Calculated properties

SiHF on Mo(111) by rev-vdW-DF2 (remark: some starts fell apart, so it may be short-lived) → shortest F-Mo distance (adsorbate F, surface Mo) 2.32 angstrom, shortest Si-Mo distance (adsorbate Si, surface Mo) 2.52 angstrom, shortest H-Mo distance (adsorbate H, surface Mo) 1.91 angstrom, fluorine–silicon bond length in the adsorbate 1.75 angstrom, silicon–hydrogen bond length in the adsorbate 1.66 angstrom
HF adsorbed on bare β-Mo2N(001), coverage 0.69 per nm², intact by r2SCAN+rVV10 (remark: the surface is metastable, as it has a lower form) → shortest adsorbate–surface F–Mo distance 2.38 angstrom, largest Δd(F-H) on adsorption 0.054 angstrom